Calculated properties

[r²SCAN] hexagonal InCo (P6/mmm), Mg at the In position (site 2 of 2), 1 out of 18: D(E) averaged from about 0.4 eV below to about 0.4 eV above E_F = 0.532 states/eV per atom, spin polarisation near the Fermi level = -45.72 %, largest single-site spin moment (m_max) = 1.711 μB
[r²SCAN] orthorhombic Li₂FrAs (Pmmn), (010) surface plane, thickness t = 7.0 Å: ionisation energy = 2.8 eV
[r²SCAN] orthorhombic Cu₃PtY₂La₂ (Pmm2): formation energy from the elements = -0.5 eV per atom
[rMS-RPBEl] orthorhombic Al₃Pd₅ (Pbam), Au at the Pd position (next to 5 Al and 7 Pd), 1 out of 20 (remark: doubtful: it includes the strain energy of another functional's geometry): substitutional energy = 0.7 eV
[DFT-LDA] cubic Cu₄PdTa (F4̄3m), W at the Ta position, 1 out of 4 (remark: doubtful: the average over energy may be far from the value at the Fermi level itself, and can even change the other way): D(E) averaged from about 0.4 eV below to about 0.4 eV above E_F = 0.489 states/eV per atom
[r²SCAN+rVV10] orthorhombic Cu₈AgPt₃ (Pmmm), Fe at the Pt position (next to 12 Cu), 1 out of 12: substitutional energy = 1.3 eV
[r²SCAN] monoclinic Cu₃Ni₄Pd (P2/c), Ag at the Pd position, 1 out of 4 (remark: doubtful: the average over energy may be far from the value at the Fermi level itself, and can even change the other way): spin polarisation near the Fermi level = -62.30 %
[r²SCAN+D3(BJ)] tetragonal InLa₂CaO (P4/mmm), neutral missing O atom, 30-site supercell, all Δμ = 0 relative to the elemental phases: ΔE_f = 7.2 eV
[HSE06+D3(BJ)] tetragonal Ta₂Se (P4/nmm), Pt at the Ta position (13-fold site), 1 out of 16 (remark: doubtful: it includes the strain energy of another functional's geometry): substitutional energy = 0.1 eV
[GW (G0W0@HSE06)] hexagonal HfK₂F₆ (P6̄2m): calculated electronic band gap = 11.1 eV
[DFT-LDA] cubic CuNi₄Zr (F4̄3m), neutral Zr-on-Cu antisite, periodic cell with 24 atoms: D(E) averaged from about 0.4 eV below to about 0.4 eV above E_F = 0.689 states/eV per atom
[r²SCAN] tetragonal Ni₅CoS₈ (I4̄m2), neutral missing Ni atom (4-fold site), periodic cell with 28 atoms: D(E) averaged from about 0.4 eV below to about 0.4 eV above E_F = 0.510 states/eV per atom
[r²SCAN] tetragonal Bi₂Pd₄Ba (P4₂/mnm), neutral Pd-on-Ba antisite, 28-site supercell, all Δμ = 0 relative to the elemental phases: ΔE_f = 2.2 eV
[optB88-vdW] orthorhombic CrBaO₄ (Cmcm), (001) surface plane, thickness t = 7.9 Å: ionisation energy = 6.9 eV
[vdW-DF2] NiSrSi₂, (112̄0)-oriented slab, ~10 Å thick, indexed on the ordered crystal's axes, outermost Ni replaced by Ir: D(E) averaged from about 0.2 eV below to about 0.2 eV above E_F = 0.443 states/eV per atom
[TASK] monoclinic SnZrS₄ (C2/m), isolated sheet, 1-layer: conduction-band effective mass = 0.97 m_0